Computed values

Ba7Fe(BO3)6 in R-3, at 300 K; r²SCAN+U; frequency below which phonons contribute 50% of κ_L in 100 nm grains: 40 cm-1; frequency below which phonons contribute 90% of κ_L in 100 nm grains: 92 cm-1
Ag2HgGeTe3S in No. 8; r²SCAN+rVV10; silver phonon band centre: 76 cm-1; mercury phonon band centre: 55 cm-1; germanium phonon band centre: 180 cm-1; tellurium phonon band centre: 108 cm-1; sulfur phonon band centre: 237 cm-1